HZO (Cmmm, orthorhombic), substitutional In on the Zr site / r²SCAN with HSE06 band edges (remark: this method missed its lab check) / maximum stable charge state 1 e
amorphous In-Ga-Zn oxide (In:Ga:Zn = 1:2:1), Ga atom (bonded to 4 O; 3.11 Å from the defect) (the lower in shift of 2 such) at interstitial H (charge -1; as H on metal; nearest metals In at 1.7 Å, Ga at 2.5 Å, Ga at 3.1 Å, Ga at 3.1 Å and In at 3.2 Å) / r2SCAN (remark: not checked against measurements; a learned potential made the glass; usually not the lowest form at this charge; without the cell's charged background, about 0.2 eV higher per unit of positive charge; with the core hole its sign may differ) / Ga 1s binding energy shift in the initial-state approximation, relative to the Ga mean in the pristine film -0.08 eV / Ga 1s binding energy shift in the initial-state approximation, relative to the same atom without the defect -0.01 eV
gaseous ZnEt(NiPr2), name: (diisopropylamido)(ethyl)zinc / G0W0@ωB97X-D3(BJ)//ωB97X-D3(BJ) (remark: not checked against measurements) / BE of occupied level 14 (levels counted from the highest, degeneracies grouped) 15.1 eV / BE of occupied level 15 (levels counted from the highest, degeneracies grouped) 15.5 eV / BE of occupied level 16 (levels counted from the highest, degeneracies grouped) 15.8 eV / BE of occupied level 17 (levels counted from the highest, degeneracies grouped) 16.3 eV / BE of occupied level 18 (levels counted from the highest, degeneracies grouped) 16.3 eV / BE of occupied level 19 (levels counted from the highest, degeneracies grouped) 16.6 eV
oxidative attack of aqueous HO2⁻ on the Si–Ge bond of the SiH2(GeH3)–GeH3 cluster model of SiGe, extra explicit H2O: 2, etchant: 1 mol/L, reaction type: multistep oxidation / B3LYP-D4/C-PCM (remark: this method missed its lab check; ωB97M-V's barriers for Ge and SiGe are far above those from measured etch rates) / free energy rise between the two structures that determine the ωB97M-V barrier (25 °C) 59.6 kJ/mol
second transition state in the aqueous cleavage of the Si-O bond of Si(OSi(OH)3)2(OH)-OSi(OH)3 (a cluster model of SiO2) by water (helped by H3PO4), 3 further explicit waters, etchant at 1 mol/L, associative path; at this point: H transfer / ωB97M-V/SMD//B3LYP-D4 / WBI of the Si–O bond to the leaving group 0.47 / central Si atomic charge (IAO) 1.90 e / IAO-derived partial atomic charge on the O being displaced -0.91 e
H elimination from adsorbed Si3H8 to adsorbed SiH3SiHSiH3 on Si-terminated IrSi(011) (lattice axes b < a < c) carrying 5.1 F/nm², 1.57 nm² surface supercell / harmonic transition-state theory on rev-vdW-DF2 (remark: this method missed its lab check on clean surfaces' barriers; an adsorbed state may be short-lived; it may split as it lands; the saddle is mainly another motion than the bond's breaking) / log10 kf(200 °C) in s⁻¹ 11.9 / log10 kf(300 °C) in s⁻¹ 12.0 / log10 kf(400 °C) in s⁻¹ 12.1
aqueous-phase scission of the silicon–oxygen bond in Si(OH)3-OSi(OH)F2 (a molecular model for SiO2) by the HF2⁻ ion, extra explicit waters: 3, etchant: 1 M, mechanism: associative / LC-ωPBE-D3(BJ)/SMD//B3LYP-D4 (remark: this method missed its lab check) / log10 of the Eyring rate constant per bond (s⁻¹) at 25 °C and 1 M etchant 5.2
platinum dialuminide (Fm-3m, cubic), Br in an interstitial position, ground-state site, kick-out geometry with Br on the Pt site, Br neighbors: 8 Al and 1 Pt, matrix Pt shifted off-lattice, Br source: HBr, by-product: H2 / PBEsol on rescaled r²SCAN geometries (remark: not checked against measurements; the lowest interstitial has a host atom off its site, which may take a high barrier to reach; in the undisturbed crystal it would dissolve less, bind to vacancies much more strongly and perhaps move faster) / energy of solution ΔE_sol (ZPE not included) 1.35 eV / solution energy including r2SCAN zero-point energy 1.34 eV
α-cristobalite SiO2(101) with 4.9 single silanols per nm², band of the bend of CH bonded to two C and Hf (mixed with the C-C stretch of CH bonded to two C and Hf; the 2nd highest in wavenumber of 5 such; 4 modes per cell) at the reacting site after the step O-H* + Hf(MeCp)2Me(OMe) → O-Hf(MeCp)2(OMe)* + CH4, 1.6 nm² cell / r²SCAN+rVV10 (remark: such values missed their lab check in r2SCAN+rVV10; the product may have lower forms) / harmonic wavenumber of the lowest mode in the band 1057 cm⁻¹ / highest harmonic frequency in the band 1098 cm⁻¹ / harmonic wavenumber for polarization perpendicular to the surface 1060 cm⁻¹ / harmonic wavenumber for an electric field parallel to the surface 1070 cm⁻¹
O interstitial in amorphous In-Ga-Zn-O (In:Ga:Zn = 3:2:1), at a site where it rests at charge 0 as a peroxide ion, with O bonded to In at 2.28 Å, In at 2.43 Å, In at 2.49 Å, and O bonded to In at 2.14 Å, In at 2.20 Å, In at 2.43 Å, Fermi level at the conduction band minimum, against ½O2 / HSE06 (relaxed in HSE06) (remark: a learned potential made the glass; not checked against measurements, and a related check on crystals missed; one site in one model; a lower form of another sort isn't counted) / E_f (q = -1) 0.15 eV
bare TiN(100), Si atom (bonded to 4 Br, and to N of the surface) of intact adsorbed SiBr4, coverage 0.86 per nm² / PBEsol ΔSCF on r²SCAN+rVV10 geometries (remark: its lab check passed, but had no case like this; partly dissociated, with a bond stretched by over 18%; at best metastable, as a reacted form is lower) / Si 2p3/2 BE (vs. EF, one-point calibration to experiment) 100.93 eV
baddeleyite-type hafnium oxide, complex formed by substitutional Nb on the Hf site and substitutional Sn on the Hf site, lowest-energy structure taken separately for each charge / r2SCAN (remark: the supercell may bias an open shell's anisotropy; not checked against measurements) / linear strain dependence of the formation energy under in-plane biaxial tension on (001), defect charge -2, Fermi level pinned at the valence band edge -262 meV/% / strain sensitivity of the charged-state formation energy at the VBM, q = -2, uniaxial tensile stress along [100], signed per unit tensile strain -169 meV/%
near-interface V_Si at the polar faces of 4H-SiC under nitrided SiO2, 6.4 Å into the 4H-SiC from interface 2, the C face, (000-1), of 4H-SiC against nitrided SiO2, at a site bonded to 4 C / HSE06 (remark: one site in one model; this method missed its lab check) / ε(-1/-2) − E_VBM, 4H-SiC 2.36 eV / -1/-2 defect level measured down from the conduction-band bottom of 4H-SiC 0.78 eV / defect level (-1/-2) above EV of a-SiO2 4.70 eV / thermodynamic transition level (-1/-2), energy below the conduction band minimum of amorphous SiO2 2.77 eV / ε(-2/-3) − E_VBM, 4H-SiC 2.71 eV / -2/-3 defect level measured down from the conduction-band bottom of 4H-SiC 0.43 eV
interstitial oxygen near the interface between SiO2 and Si(110), 3.2 Å into the amorphous SiO2 from interface 1, bonded to 2 Si at charge 0, bonded to 1 H + 1 Si at charge -2, Fermi level at the VBM of Si, against O2 molecules / HSE06 (remark: one site in one model; its rebonding leaves an atom further out short of a bond; the defect moves or rebonds away from this site; not converged with the cell's size; not checked against measurements) / E_f (q = -2) 0.91 eV
aqueous [Ni(NH3)2(H2O)4]³⁺, octahedral, doublet / ωB97M-V/SMD//B3LYP-D4 with no outer waters / lowest nickel–ammonia Wiberg bond order 0.50 / highest Wiberg bond index between Ni and coordinated NH3 0.51 / Ni–Ow Wiberg bond index (min) 0.19 / Ni–H₂O Wiberg bond order (highest value) 0.27
thermal ALD of Ru on Ru(0001) from Ru(CH2CHCHCH2)(CO)3, then NH3, then H2, doses: 10 Pa for 2 s then 100 Pa for 10 s then 100 Pa for 10 s, with 5 s purges / a mean-field microkinetic model on r²SCAN+rVV10//rev-vdW-DF2 (worse than guessing on published processes) (remark: this model missed its lab check; the precursor already loosens a ligand as it lands; the model has no sink for the precursor's carbon, so any that stays limits growth; no growth of Ru, with solid C favoured; that may be false, as this functional puts deposition too far uphill) / net Ru GPC at 100 °C 0.0067 atoms/nm²
tetragonal tin monoxide, substitutional Ga on the Sn site / DD-RSH-CAM (remark: an unsure finite-size correction; may be too deep; a charge may not be stable; the host's gap may be too wide; this method missed its lab check) / acceptor level (0/1-) above Ev 0.27 eV
the gas-phase protolysis Pt(CH3)2CpI + HI → Pt(CH3)CpI2 + CH4 / transition-state theory with Eckart tunneling on r²SCAN-D4//ωB97X-D3(BJ) (remark: the same calculation in ωB97M-V missed its lab check on rates) / log₁₀[k∞(100 °C)/(cm³ molec⁻¹ s⁻¹)] -26.9 / log₁₀[k∞(200 °C)/(cm³ molec⁻¹ s⁻¹)] -24.2 / log₁₀[k∞(300 °C)/(cm³ molec⁻¹ s⁻¹)] -22.4 / log₁₀[k∞(400 °C)/(cm³ molec⁻¹ s⁻¹)] -21.1
alpha-alumina, substitutional Nb on the Al site, charge 0, spin 1, about C3 symmetry, nucleus: Al with 6 O at 1.84 to 1.98 Å, 3.57 Å from the atom with the most spin, mean of 3 alike / r²SCAN on HSE06 geometries (remark: the sign means little, as η is near 1) / ²⁷Al quadrupolar coupling constant 2.28 MHz
amorphous In-Ga-O with In:Ga = 1:5, Ga atom (with a share of the trapped electrons; neighbours O at 1.88, 1.91 and 1.93 Å; nearest metal In at 2.66 Å; 1.38 Å from the defect) at an O vacancy (charge 0; the missing O was bonded to 1 In and 2 Ga; nearest metals Ga at 1.4 Å, In at 2.0 Å, Ga at 2.7 Å, Ga at 2.9 Å and Ga at 3.3 Å) / HSE06 ΔSCF on r²SCAN geometries (remark: not checked against measurements; a learned potential made the glass) / XPS chemical shift ΔEb of the Ga 2p level relative to its mean in the defect-free film -0.53 eV
LiF (100) surface, reaction Li* + F* + 2 PEt3(g) → Li vacancy + LiF(PEt3)2(g) at a top Li atom (originally bonded to 5 F), surface unit cell of 1.18 nm² / HSE06-D3(BJ)//r²SCAN+rVV10 (remark: not checked against measurements) / overall reaction energy, normalised to the number of atoms removed 2.67 eV
a free-standing (001) film of 6 cation layers cut from polar orthorhombic (Pca21) ZrO2, polar axis c, 1×2 cell, with 2 × (OH⁻ added on the positive face and H⁺ added on the negative face), doped with 1 La for Zr and 1 F for O per 53 Å² cell, dopants in the outermost cation layer at the polarization's positive face / r²SCAN on r²SCAN+rVV10 geometries (remark: the same calculation in r2SCAN+rVV10 missed its lab check; includes a rearrangement of a face with the dopants in the middle) / energy change on moving La from the middle of the film to the given site (negative if favorable) -1.263 eV per La
cadmium telluride, substitutional Pd on the Cd site, chemical potentials referenced to the elemental phases / r²SCAN+rVV10 with HSE06 band edges (remark: not checked against measurements) / ΔHf (EF = E_VBM + Eg/2) 1.96 eV / defect charge state q (EF at midgap) 0.00 e
clean RuO2(110) surface, etch step ClF3(g) → ClF (near the surface, with no covalent bond to it) + 2 F (each on 1 Ru) (ClF3 breaking its Cl-F bond), surface unit cell of 1.18 nm² / r²SCAN+rVV10 (remark: r2SCAN+rVV10's magnetism here may be an artefact) / ZPE correction to the reaction energy (separated reactants → product) 0.02 eV
gas-phase ligand-exchange reaction RuF5 + GeH4 → RuHF4 + GeH3F / ωB97M-V//ωB97X-D3(BJ) (remark: not checked against measurements) / molar reaction enthalpy ΔrH at T = 298 K -147.9 kJ/mol / ΔG_rxn (100 °C, 1 bar) -154.1 kJ/mol / ΔG_rxn (200 °C, 1 bar) -155.7 kJ/mol / ΔG_rxn (300 °C, 1 bar) -157.3 kJ/mol / ΔG_rxn (400 °C, 1 bar) -158.8 kJ/mol
hydroxylated β-Ga2O3(010) surface with 5.8 terminal and 5.8 bridging OH groups per nm², F atom (in F6Mo; bonded to Mo, and to Ga of the surface; accepting an H bond from O; one of 2 alike) of reacted MoF6 (split into F5MoO (with O from the slab, on Ga) and F (on Ga)), θ = 0.73 nm⁻² / PBEsol ΔSCF on r²SCAN+rVV10 geometries (remark: its lab check passed, but had no case like this; other products may be lower) / F 1s binding energy (referenced to the vacuum level of the adsorbate-free surface, calibrated to one measured line) 689.66 eV
rock salt ZnO with Li on 16.7% of the cation sites and In on 16.7% of the cation sites, stress-free, one quasi-random Zn32Li8In8O48 cell / r²SCAN+rVV10 (remark: this method missed its lab check) / energy relative to the wurtzite phase -12.6 meV per formula unit
bare Pt(111), Ti atom (in Cl2Ti; bonded to 2 Cl, and to 4 Pt of the surface) of the adsorbed product of the step TiCl3* → TiCl2* + Cl* (earlier: TiCl4 dissociates at its bond to Cl), coverage 0.94 per nm² / r²SCAN ΔSCF on r²SCAN+rVV10 geometries (remark: not checked against measurements; the program warned about the relaxation's electronic state; the product may have lower forms; less sure for a transition metal in a compound) / XPS chemical shift of Ti 2p3/2 vs. Ti bonded to 4 Cl in TiCl4(g) (adsorbate-free surface work function added) -3.98 eV / initial-state Ti 2p3/2 binding energy shift (vs. Ti bound to 4 Cl in gaseous TiCl4, work function of the adsorbate-free surface added) -0.78 eV / final-state (FS) term of the Ti 2p3/2 CLS (ref. Ti bound to 4 Cl in TiCl4 gas, adsorbate-free surface WF added) -3.20 eV
near-interface oxygen vacancy in a-La2O3/a-SiO2, layer: amorphous SiO2, distance from interface 2: 1.5 Å, bonded atoms: 1 La + 2 Si / HSE06 (remark: one site in one model; includes a wider rearrangement of the stack; not converged with the cell's size; this method missed its lab check) / charge transition level above the a-La2O3 VBM for +1 → 0, at the fixed geometry of the initial charge state 4.22 eV / ionic relaxation energy in charge state 0 after a vertical transition from charge state +1 1.60 eV / charge transition level above the a-La2O3 VBM for 0 → +1, at the fixed geometry of the initial charge state 1.05 eV / ionic relaxation energy in charge state +1 after a vertical transition from charge state 0 1.57 eV / mass-weighted distortion ΔQ (+1/0) 4.5 amu^½ Å
wurtzite GaN (P63mc), Be on Ga's site next to a vacancy of Ga, charge -2, spin 1, about C1 symmetry, nucleus: Ga with 4 N at 1.92 to 1.97 Å, 1.92 Å from the atom with the most spin / DD-PBE0 on HSE06 geometries / site spin magnetisation (Voronoi-cell integration) -0.004 electrons
niobium carbide (Fm-3m, cubic), substitutional Pt on the C site / RPBE on r²SCAN geometries (remark: not checked against measurements; the ideal crystal is unstable in this method) / heat of solution of platinum (references: bulk Pt, diamond-phase carbon) 3.21 eV
elementary step CH3OH* → CH2OH* + H* on Rh(111) precovered with 1.9 cyclopentadienyl groups per nm², 1.57 nm² surface supercell / r²SCAN+rVV10//rev-vdW-DF2 (remark: the same calculation in rev-vdW-DF2 missed its lab check on clean surfaces' barriers; the slab's lower magnetic state isn't used; it binds differently on the clean surface; the clean surface's cell may differ in width) / ΔETS relative to the clean surface (gas-phase reference for both) 0.16 eV